Within RPBE on r2SCAN+rVV10 geometries, a short-circuited metal-ferroelectric-metal stack of orthorhombic Pca2_1 ZrO2(001) with LaO-terminated LaNiO3(001) on both sides (cation-plane thickness 8, cubic LaNiO3 perovskite electrodes strained to the film, idealized abrupt single-domain model, P measured from cubic fluorite) (remark: the same calculation in r2SCAN+rVV10 missed its lab check; the electrode is strained by up to 5.7%; an electrode reconstructed; includes any change in the interface's bonding) is found to have an n-type SBH difference between polarization states (away from minus toward the electrode) of 0.34 eV. CH2C(CH2)NCCH2 on the Co/Si-terminated (110) surface of CoSi2 was studied in RPBE//rev-vdW-DF2 (remark: the same calculation in rev-vdW-DF2 missed its lab check), where its formation energy w.r.t. CH4(g) + NH3(g) + H2(g) equals 7.12 eV. the aqueous cleavage of the Si-Ge bond of SiH(OH)2-GeH3 (a cluster model of SiGe) by HF2⁻ with NH4⁺ (3 further explicit waters, etchant at 1 mol/L, its parts already together, associative path) was studied in r2SCAN-D4/SMD//B3LYP-D4 (remark: this method missed its lab check; the change with temperature is unreliable; ωB97M-V's barriers for Ge and SiGe are far above those from measured etch rates), where its base-10 logarithm of the per-bond Eyring rate in s⁻¹ at 80 °C and a pre-associated etchant concentration of 1 mol L⁻¹ equals 4.4. Within PBEsol on rescaled r2SCAN geometries, an extra B atom in amorphous Ta36Si14N50 (in one cell, at the highest saddle of the easiest endless path, with nearby atoms N 1.54, N 1.57, Si 2.08, Ta 2.34, Ta 2.34, Ta 2.79 Å away, without zero-point energy) (remark: not checked against measurements; the glass itself settled at a site, which makes this unsure; the glass itself settled at a saddle, which makes this unsure; a most stable site has a host atom moved to another place, and a lower one may have been missed; for H in metallic glasses such barriers are mostly above the measured ones; a learned potential made the glass) is found to have a diffusion activation energy of 2.90 eV. The etch step (*C)3Si• + COF2(g) → (*C)3SiF + COF(g) (the dangling bond taking F from COF2) on H-terminated 4H-SiC(0001) (one H per surface Si atom) (A_cell = 0.98 nm²) was studied in transition-state theory on RPBE//r2SCAN+rVV10 (remark: r2SCAN+rVV10 missed its lab check on barriers; on the hexagonally stacked one of this polytype's two terraces; semilocal DFT tends to lower or remove radicals' barriers), where its log10 reaction rate (s⁻¹ per free site, from gas, 1 Torr, 25 °C) equals -13.5, its log10 reaction rate (s⁻¹ per free site, from gas, 1 Torr, 250 °C) equals -6.4 and its log10 reaction rate (s⁻¹ per free site, from gas, 1 Torr, 600 °C) equals -2.3. Within HSE06 hybrid DFT, W on Hf's site next to interstitial H in HfZrO4 (Pc) (net spin 1 μB at charge 0 and 2 μB at charge -1, in a metastable form at charge 0) (remark: the host also self-traps holes; such barriers missed their lab check, and real ones can be far lower) is found to have a Marcus barrier for hole capture in charge state -1 of 1.83 eV. Within LAK on r2SCAN geometries, an O atom (bonded to 1 In and 2 Ga at 1.82 to 2.06 Å) in amorphous ternary oxide containing indium and gallium in a mole ratio of 2 to 1 (no defects, quench #6) (remark: such values missed their lab check; a learned potential made the glass) is found to have a ¹⁷O C_Q of 4.51 MHz. An N atom (bonded to 2 C and Zr) of intact adsorbed ZrCp(NMe2)3 on dried amorphous SiO2, with strained, exposed Si and 1.4 free OH per nm² (coverage 0.69 per nm²) was studied in PBEsol ΔSCF on r2SCAN+rVV10 geometries (remark: its lab check passed, but had no case like this; one small patch, and a learned potential made the glass; the surface is metastable, as it has a lower form; partly dissociated, with a bond stretched by over 18%; at best metastable, as a reacted form is lower), where its N 1s binding energy (referenced to the vacuum level of the adsorbate-free surface, calibrated to one measured line) equals 404.61 eV. an interstitial O2 molecule in amorphous In-Ga-Zn oxide (In:Ga:Zn = 3:1:1) (vs. gas-phase O2, Fermi level set to the CB edge) was studied in HSE06 hybrid DFT (remark: a learned potential made the glass; not checked against measurements, and a related check on crystals missed; without dispersion), where its σ(E_f) across void-adjacent sites for q = -2 equals 0.36 eV. Within r2SCAN + transition-state theory, interstitial H in amorphous In-Ga-Sn-Zn oxide (In:Ga:Sn:Zn = 2:1:1:2) (145-atom sample no. 6) (remark: a learned potential made the glass; the activation energy is too high, to judge by measurements on In-Ga-Zn oxides) is found to have an activation energy for defect diffusion (charge +1, 100–400 °C) of 1.49 eV and a log10 of the diffusion prefactor in cm²/s (charge +1, 100 to 400 °C) of -0.6. Within BEEF-vdW on rev-vdW-DF2 geometries, an ordered monolayer of the alcohol C8H18O (R-OH → RO* + H*, R = octyl, H* on a surface anion) on pristine (110) surface of rutile SnO2 (packing density 4.66 molecules/nm², 2 per supercell) (remark: not checked against measurements; sensitive to the slab's thickness; protons moved, so the layer isn't quite the equation's product) is found to have a reaction energy per molecule relative to the uncoated surface and gas-phase molecules (negative = favorable) of -1.29 eV. Within rev-vdW-DF2, Cu(acac)2 adsorbed on Al-terminated θ-CuAl2(001) precovered with 5.5 C2H5 per nm² (1.83 nm² cell, acac: acetylacetonate) (remark: the surface itself rearranges; the layer rearranges into a higher form than its reference, and a lower one may exist; an adsorbed state may be short-lived; it may split as it lands) is found to have a maximum Cu-O bond length within the adsorbate of 2.20 angstrom. Cadmium impurity atoms dissolved in copper (Cu) (Fm-3m, No. 225) was studied in PBEsol on r2SCAN geometries (remark: the same calculation in r2SCAN missed its lab check on differences between solutes), where its equilibrium vacancy-mechanism diffusion activation energy Q, measured from its lowest-energy site equals 1.82 eV. A vacant oxygen site adjacent to a sodium atom occupying a magnesium lattice site in magnesium monoxide (MgO) (charge +1, atom: O with 5 Mg at 2.01 to 2.09 Å and 1 Na at 2.17 Å, 2.2 Å from the defect) was studied in r2SCAN meta-GGA, where its net Bader charge on O in the ground state equals -1.65 e and its Δq_Bader(O) relative to the pristine bulk equals 0.02 e. Within rev-vdW-DF2//r2SCAN+rVV10, the ligand transfer F* + BCl3 → Cl* + BFCl2, which hands Cl to a top Hf atom (originally bonded to 6 F) on amorphous-phase HfOF2 (1.39 nm² slab cell) (remark: r2SCAN+rVV10 missed its lab check on barriers; a lower path may exist; one site of one small amorphous model; the barrier may be largely the molecule's release from another site) is found to have an intrinsic activation energy (relative to the adsorbed reactant) of 0.42 eV, a transition-state energy relative to the separated reactants of -0.01 eV and a transition-state energy relative to the adsorbed products of 0.53 eV. Within r2SCAN meta-GGA, an added O atom (bonded to 2 Ti at 1.81 to 1.82 Å with an angle of 102°; 1.8 Å into the amorphous Ta2O5 from the electrode's outer plane) at interstitial O (1.8 Å into the amorphous Ta2O5 from the electrode's outer plane) in a stack of sandwich of non-crystalline Ta2O5 between TiN(001) slabs (oxygen content raised by 5.2 atoms per nm²) (remark: one small model of the interface; includes a wider rearrangement of the stack; atoms move off their sites) is found to have a ground-state net Bader charge on the oxygen atom of -1.04 e and an electron gain Δn at the core-hole site (bands within ~1 eV of E_F) of 0.01.